VNbCSn(11-20) (P-6m2), slab thickness = 6.3 Å | DFT (PBEsol) | E_surf: 2.26 J m-2
K₂HgCl₄(001) (C2/m), slab thickness = 6.9 Å | SCAN+rVV10 (remark: doubtful: it includes the strain energy of another functional's geometry) | E_surf: 0.17 J m-2
rock-salt ScSe(110) (Fm-3m), slab thickness = 21.0 Å | DFT-LDA (remark: doubtful: it includes the strain energy of another functional's geometry) | E_surf: 1.05 J m-2
RbGeVCl₆(11-20) (P312), slab thickness = 9.8 Å | DFT (PBEsol) | E_surf: 0.17 J m-2
Cu2InAlTe4 (I-4), (100) surface, 6.1 Å film | r2SCAN meta-GGA | E_surf: 0.55 J m-2
Sc₃Se₂S₂(001) (C2/m), slab thickness = 12.8 Å | DFT (PBEsol) | E_surf: 0.48 J m-2
Pt (Fm-3m), (311) surface, 9.5 Å film | EAM (force field) | E_surf: 1.83 J m-2 [observed: Pt (Fm-3m): mean surface energy = 2.28 J/m² (solid at melting point)]
Al₂SSe₂(010) (Imm2), slab thickness = 11.3 Å | DFT (PBEsol) | E_surf: 0.64 J m-2
GaBiTe₂(10-10) (R-3m), slab thickness = 6.3 Å | DFT (PBEsol) | E_surf: 0.48 J m-2
CsNaMgO₂(110) (C2/c), slab thickness = 10.0 Å | MACE-MPA-0 (machine-learned potential) | E_surf: 0.28 J m-2
Au₅Ag₂In₃(001) (C2/c), slab thickness = 5.2 Å | MACE-MPA-0 (machine-learned potential) | E_surf: 0.53 J m-2
ordered In₀.₂Ga₀.₈P₀.₂As₀.₈(11-20) (R3m), slab thickness = 8.1 Å | r2SCAN+D3(BJ)-ATM (remark: doubtful: it includes the strain energy of another functional's geometry) | E_surf: 0.75 J m-2
TiNbAu(100) (P4/nmm), slab thickness = 8.3 Å | DFT-LDA (remark: doubtful: it includes the strain energy of another functional's geometry) | E_surf: 2.50 J m-2
BaMgAsF(100) (P4/nmm), slab thickness = 6.5 Å | r2SCAN+SOC (remark: doubtful: it includes the strain energy of another functional's geometry) | E_surf: 0.85 J m-2
IrCo₅Ni(100) (I4mm), slab thickness = 6.3 Å | r2SCAN meta-GGA | E_surf: 2.53 J m-2
ordered Ba₀.₅Ca₀.₅Ni₂Ge(11-20) (P-6m2), slab thickness = 10.2 Å | r2SCAN+rVV10 (remark: doubtful: it includes the strain energy of another functional's geometry) | E_surf: 1.35 J m-2
Ge3Se4 (C2/m), (110) surface, 10.7 Å film | HSE06 hybrid DFT (remark: doubtful: it includes the strain energy of another functional's geometry) | E_surf: 0.04 J m-2
ordered ScTe₀.₅Se₀.₅(11-20) (P-6m2), slab thickness = 7.7 Å | r2SCAN+SOC (remark: doubtful: it includes the strain energy of another functional's geometry) | E_surf: 0.79 J m-2
Sr₂CaP₄(010) (Fdd2), slab thickness = 8.6 Å | MACE-MPA-0 (machine-learned potential) | E_surf: 0.60 J m-2
MgBe₂N₂(10-11) (P-3m1), slab thickness = 11.4 Å | MACE-MPA-0 (machine-learned potential) | E_surf: 1.42 J m-2
HfZrCS(11-20) (R3m), slab thickness = 8.4 Å | DFT (PBEsol) | E_surf: 2.57 J m-2
Ti₃Ni₂(101) (P4/mmm), slab thickness = 8.7 Å | DFT (PBEsol) | E_surf: 2.38 J m-2
TiPt(110) (P4/mmm), slab thickness = 17.7 Å | r2SCAN meta-GGA | E_surf: 2.29 J m-2
ordered Ga₀.₂Al₀.₈As₀.₂Sb₀.₈(11-20) (R3m), slab thickness = 8.6 Å | HISS (remark: doubtful: it includes the strain energy of another functional's geometry) | E_surf: 0.65 J m-2